At the LAK on r²SCAN geometries level, an H atom (neighbours Zn at 1.60 Å (which has 4 O); nearest O at 2.52 and 2.56 Å) with the most spin in its sphere at interstitial H (charge 0; as H on metal; nearest metals Zn at 1.6 Å, Ga at 2.5 Å, Zn at 2.8 Å, Ga at 3.0 Å and In at 3.2 Å) in amorphous phase of In-Ga-Zn-O with 1:3:2 cation stoichiometry (remark: a learned potential made the glass; the structure isn't a minimum in HSE06; this form is never the stable one in HSE06) shows an integrated s spin density within the atom's PAW sphere of 0.206 electrons.
At the r2SCAN level, an O atom (bonded to 2 In and 1 Ga; 2.85 Å from the defect) at an O vacancy holding two H (charge +2; as one H on metal and a hydroxyl; the missing O was bonded to 2 Ga and 1 Zn; nearest metals Ga at 1.8 Å, Ga at 1.9 Å, Zn at 2.5 Å, Zn at 3.9 Å and Ga at 3.9 Å) in non-crystalline InGaZnO4 (remark: such values missed their lab check; a learned potential made the glass) shows a C_Q(¹⁷O) of 4.70 MHz and a ηQ of 0.41.
At the ωB97X-D3(BJ) level, gaseous n-C5H12⁺ (doublet, cation of: pentane) shows a least positive CH3 fragment charge (Hirshfeld) of 0.11 e, a most positive Hirshfeld charge on a single CH3 group of 0.21 e, a least positive CH2 fragment charge (Hirshfeld) of 0.17 e, a most positive Hirshfeld charge on a single CH2 group of 0.26 e, a lowest integrated Hirshfeld spin density on a single CH3 group of 0.02 and a maximum Hirshfeld spin on an individual CH3 fragment of 0.14.
At the rev-vdW-DF2 level, *CHCHCHCH → *CHCHCHC + *H over Ru(0001) shows a dTS(C-H), breaking bond of 1.58 Å, a TS imaginary mode frequency with a frozen slab (absolute value) of 802 cm-1, a transition-state net Bader charge of the adsorbate of -0.87 e and a ΔE_ZPE‡ for the forward reaction of -0.11 eV.
According to r²SCAN+rVV10, MoF6 on amorphous HfO2 with 6.7 OH/nm² (molecular adsorbate, areal density 0.84 nm⁻²) (remark: partly dissociated, with a bond stretched by over 18%; one small patch, and a learned potential made the glass; a bond of the surface opens) has a length of the shortest adsorbate-to-surface F-Hf bond of 2.09 Å, a length of the shortest adsorbate-to-surface Mo-O bond of 1.73 Å, a closest H···F hydrogen-bonding contact, surface O-H as donor of 1.55 Å and a largest Mo-F bond length change, adsorbed minus free molecule of 0.409 Å.
According to HSE06, oxygen at the nitrogen position neighboring germanium at the silicon position (O_N–Ge_Si) in β-Si3N4 (charge 0, spin 1/2, on the N site with 3 Si at a mean 1.73 Å, about Cs symmetry, nucleus: Ge with 3 N at 1.84 to 1.86 Å, part of the defect and with the most spin) (remark: this charge is never the stable one; the isotropic part lacks core polarization) has a ⁷³Ge principal hyperfine coupling constant of smallest magnitude of -489 MHz, a germanium-73 hyperfine tensor eigenvalue with the middle absolute value of -489 MHz and a largest-magnitude principal value of the ⁷³Ge hyperfine tensor of -557 MHz.
According to rev-vdW-DF2, the reaction SiHF3* → SiHF2* + F* on Si-terminated tetragonal WSi2(112) has a dTS(F-Si), breaking bond of 1.79 Å, a TS imaginary mode frequency with a frozen slab (absolute value) of 131 cm-1, a transition-state net Bader charge of the adsorbate of -0.38 e and a ΔE_ZPE‡ for the forward reaction of -0.04 eV.
At the LAK on r²SCAN geometries level, an O atom (bonded to 2 In, 1 Ga and 1 Zn at 1.79 to 2.29 Å) in amorphous phase of In-Ga-Zn-O with 3:1:2 cation stoichiometry (undefected host, quenched structure no. 4) (remark: such values missed their lab check; a learned potential made the glass) shows a C_Q(¹⁷O) of -3.21 MHz.
According to scalar-relativistic r²SCAN, an isolated pair of neutral Kr and Nb atoms (lowest electronic state found) has a HOMO energy at 0.7 Å of -3.95 eV, a HOMO energy at 0.8 Å of -4.11 eV, a HOMO energy at 0.9 Å of -4.25 eV, a HOMO energy at 1 Å of -4.12 eV, a HOMO energy at 1.1 Å of -3.95 eV and a HOMO energy at 1.2 Å of -4.02 eV.
According to LAK ΔSCF on r²SCAN geometries, a Zn atom (neighbours O at 1.90, 1.90 and 1.92 Å; nearest metal Zn at 2.91 Å; 2.17 Å from the defect) at an O vacancy (charge +2; the missing O was bonded to 2 In and 2 Zn; nearest metals In at 1.8 Å, Zn at 2.2 Å, Zn at 2.5 Å, In at 2.9 Å and Zn at 3.2 Å) in amorphous indium zinc oxide with an atomic In:Zn ratio of 1:5 (remark: not checked against measurements; a learned potential made the glass; without the cell's charged background, about 0.2 eV higher per unit of positive charge) has a Zn 2p core-level shift (CLS) from the mean Zn binding energy in the pristine film of 0.77 eV.
At the r²SCAN+rVV10 level, one CO molecule in porous organosilicate glass (SiCOH) with two methyl groups to three Si (modelled as Si27C18O45H54) (at one cell's lowest site, centred 3.03 Å from the nearest atom of the undisturbed glass, closest contact O to H 2.77 Å, at rest) (remark: the glass is a bond-switching model) shows a QTAIM charge of the molecule of -0.01 e, a bond distance within the molecule of 1.136 Å, a maximum atomic displacement of the glass of 0.11 Å and a strain energy stored in the glass of 0.00 eV.
At the LAK on r²SCAN geometries level, an O atom (bonded to 1 In, 1 Ga and 1 Zn at 1.81 to 2.10 Å) in amorphous phase of In-Ga-Zn-O with 1:1:2 cation stoichiometry (undefected host, quenched structure no. 1) (remark: such values missed their lab check; a learned potential made the glass) shows a C_Q(¹⁷O) of 4.95 MHz.
According to ωB97M-V, the gas-phase reaction Sc(acac)3 → Sc(CH3C(O)CHC(CH2)O)(acac) + Hacac (Hacac: acetylacetone (enol), acac: acetylacetonate) has an abs(ν_imag) at the TS of 721 cm-1, a dTS(C-H), breaking bond of 1.611 Å, a dTS(Sc-O), breaking bond of 2.31 Å and a forming O-H bond distance at the TS of 1.125 Å.
At the ωB97M-V//ωB97X-D3(BJ) level, gaseous AlMe2(OSiMe3) (name: dimethyl(trimethylsiloxo)aluminium) (remark: the ion is at best metastable) shows a r_rms of the extra electron's orbital in the relaxed anion of 2.5 Å.
At the RPBE//r²SCAN+rVV10 level, the reaction PhCOOH → C7H5O2* + H* (by O-H scission; PhCOOH = benzoic acid) on bare Mo(110) surface (in-plane cell area 1.12 nm²) (remark: not checked against measurements) shows a ΔEr for forming the adsorbed products from the non-interacting reactants of -2.33 eV.
At the r2SCAN level, N on O's site next to interstitial H in beta-Ga2O3 (C2/m) (charge 0, at a 3-fold site of O, Cs symmetry, atom: the defect's N, with 1 H and 3 Ga as neighbours) shows a highest local vibrational mode (LVM) frequency with only this atom allowed to move of 920 cm-1, an Einstein-oscillator wavenumber ν̃_E for one atom vibrating along its second-stiffest axis in an otherwise rigid lattice of 728 cm-1 and a single-atom vibrational frequency in the softest direction with all other atoms frozen of 712 cm-1.
According to transition-state theory on rev-vdW-DF2//r²SCAN+rVV10, the reaction Ru(EtCp)2 → C14H17Ru* + H* (by C-H scission, and then H2O leaves to the gas; Ru(EtCp)2 = bis(ethylcyclopentadienyl)ruthenium) at a full inhibitor layer of bis(dimethylamino)dimethylsilane (bound by SiMe2(NMe2)2 + H* → SiC4H12N* + C2H7N; 1.4 per nm²), less one molecule per cell, on Cu2O(100) surface bearing 5.6 bridging OH groups per nm², representing the native oxide of copper (surface cell area 1.43 nm², p = 10 Pa) (remark: not checked against measurements; with estimated vibrations) has an Arrhenius parameter Ea for the rate constant from the adsorbed state at 250 °C of 1.43 eV, a base-10 logarithm of the unimolecular rate constant from the adsorbed state in s⁻¹ at 250 °C of -0.2, a log10(k_rev/s⁻¹) at 250 °C of 11.1 and a log10 of the reaction probability at 250 °C of -9.4.
At the r²SCAN+rVV10 level, the reaction [C2H3O2]* + Hf(NMe2)4 → NMe2* + [C2H3O2]Hf(NMe2)3* (Hf(NMe2)4 = tetrakis(dimethylamido)hafnium) at a full inhibitor layer of acetic acid (bound by AcOH → C2H3O2* + ½ H2; 6.7 per nm²), less one molecule per cell, on bare Cu(111) surface (in-plane cell area 1.48 nm²) shows a Hf–O distance of the forming or breaking bond in the activated complex of 2.14 Å, a Hf–N distance of the forming or breaking bond in the activated complex of 3.08 Å and a N–Cu distance of the forming or breaking bond in the activated complex of 1.97 Å.
According to r²SCAN+rVV10, polar orthorhombic (Pca21) Hf0.5Zr0.5O2 with Ce on 6.25% of the cation sites ((111) film at 0% biaxial strain, one quasi-random Hf15Zr15Ce2O64 cell, uniform polarization reversal with oxygen crossing the cation planes, through Pbcm) (remark: this method missed its lab check; real films switch at far lower fields) has an intrinsic switching field from the maximum slope of the energy path, forward of 15.3 MV/cm and an intrinsic coercive field from the maximum slope of the switching path, backward of 15.5 MV/cm.
According to r²SCAN+rVV10//rev-vdW-DF2, the reaction Ta((CH3)3CN)(N(CH3)2)2(NH3)* → Ta((CH3)3CN)(N(CH3)2)2* + NH3* on N-terminated ε-TaN(10-11) (remark: the same calculation in rev-vdW-DF2 missed its lab check) has an Ea from the adsorbed reactant of 0.42 eV.
According to r²SCAN+rVV10, SiCl4 adsorbed on 4H-SiC(0001), with one H on each top Si atom (coverage 1.02 per nm², intact) has an E_def,surf of 0.00 eV, a distortion energy of the adsorbate, E_dist,ads of 0.00 eV, an E_int between the deformed adsorbate and surface of -0.28 eV, a nonlocal dispersion contribution to the adsorption energy of -0.24 eV, a ZPE change on adsorption of 0.01 eV and a maximum adsorbate vibrational wavenumber (harmonic approximation) of 617 cm-1.
At the r2SCAN level, yttrium at the silicon position (Y_Si) in zinc blende SiGe (ordered compound, not a random alloy, M_tot(q = +1) = 0 μB, M_tot(q = 0) = 1 μB) (remark: such values missed their lab check) shows a Franck–Condon energy EFC in final charge state +1, from the ground-state geometry of initial charge state 0 of 0.28 eV and a Franck–Condon energy EFC in final charge state 0, from the ground-state geometry of initial charge state +1 of 0.11 eV.
According to r2SCAN, a Zn atom (with a share of the trapped electrons; neighbours O at 2.05, 2.07 and 2.21 Å; nearest metal Zn at 2.50 Å; 2.33 Å from the defect) at interstitial H (charge -1; as a hydroxyl; nearest metals Zn at 2.3 Å, Zn at 2.4 Å, Ga at 2.5 Å, Zn at 2.5 Å and Zn at 2.6 Å) in amorphous gallium zinc oxide with an atomic Ga:Zn ratio of 1:5 (remark: such values missed their lab check; a learned potential made the glass; it may ionize in a larger cell; metals trap two of the electrons, and in HSE06 such forms are almost never as stable as charge +1; includes a lasting rearrangement of the glass) has a QCC C_Q for Zn-67 of 21.6 MHz and a ηQ of 0.74.
At the B3LYP-D4/C-PCM level, the first transition state in the aqueous cleavage of the Si-Sn bond of Si(OH)3-SnH3 (a cluster model of SiGeSn) by F⁻ (3 further explicit waters, etchant at 1 mol/L, associative path; at this point: Si-F forms) shows a r(Si–Sn_leaving) of 2.565 Å, an abs(ν_imag) of 124 cm-1, a forming Si–F bond distance of 2.177 Å and an angle between the incoming and leaving groups at the reaction center of 79 degrees.